- H/Mo(100) with 5.1 H atoms nm⁻² adsorbed on the originally clean surface, surface area of 0.79 nm² per cell: r²SCAN+rVV10 (remark: a rebuilt layer, which a real surface needn't reach; r2SCAN+rVV10's magnetism here may be an artefact) N_broken (back bonds, per cell) 1
- Cl/Ru(10-10) with 1.1 Cl atoms nm⁻² adsorbed on the originally clean surface, surface area of 0.92 nm² per cell: r²SCAN+rVV10 (remark: its electronic state is in doubt; r2SCAN+rVV10's magnetism here may be an artefact) N_broken (back bonds, per cell) 0
- clean InP(110) surface after uptake of 4.1 O atoms/nm², surface area of 1.47 nm² per cell: r²SCAN+rVV10 (remark: a rebuilt layer, which a real surface needn't reach) N_broken (back bonds, per cell) 7
- O/Ir(100) with 6.8 O atoms nm⁻² adsorbed on the originally clean surface, surface area of 1.18 nm² per cell: r²SCAN+rVV10 N_broken (back bonds, per cell) 0
- initially bare amorphous Al2O3, after adsorbing 5.4 HCl per nm², 1.11 nm² cell: r²SCAN+rVV10 (remark: a rebuilt layer, which a real surface needn't reach; one patch of a glass that a learned potential made) N_broken (back bonds, per cell) 7
- diamond(111), with one H on each top C atom, after adsorbing 2.3 O per nm², surface area of 0.88 nm² per cell: r²SCAN+rVV10 N_broken (back bonds, per cell) 0
- initially bare rutile GeO2(110) surface at HBr coverage of 3.7 nm⁻², surface area of 1.07 nm² per cell: r²SCAN+rVV10 (remark: sensitive to the slab's thickness) N_broken (back bonds, per cell) 0
- initially bare Si(100), with buckled dimers (p(2×2)), after adsorbing 1.7 S per nm², 1.18 nm² cell: r²SCAN+rVV10 N_broken (back bonds, per cell) 0
- a-SiO2 with free OH groups (restructured, HF uptake of 4.1 molecules nm⁻²), surface area of 1.45 nm² per cell: r²SCAN+rVV10 (remark: a rebuilt layer, which a real surface needn't reach; one patch of a glass that a learned potential made) N_broken (back bonds, per cell) 9
- initially bare GaAs(110), after adsorbing 13.3 O per nm², 1.35 nm² cell: r²SCAN+rVV10 (remark: a rebuilt layer, which a real surface needn't reach) N_broken (back bonds, per cell) 18
- clean NiAl(110) surface after uptake of 17.3 F atoms/nm², surface area of 0.92 nm² per cell: r²SCAN+rVV10 (remark: a rebuilt layer, which a real surface needn't reach) N_broken (back bonds, per cell) 45
- initially bare bixbyite Y2O3(111) carrying 4.6 substitutional S per nm² on O sites, surface area of 1.94 nm² per cell: r²SCAN+rVV10 (remark: a rebuilt layer, which a real surface needn't reach) N_broken (back bonds, per cell) 3
- initially adsorbate-free monoclinic ZrO2(001) (restructured, HCl uptake of 11.2 molecules nm⁻²), surface area of 1.07 nm² per cell: r²SCAN+rVV10 (remark: a rebuilt layer, which a real surface needn't reach) N_broken (back bonds, per cell) 5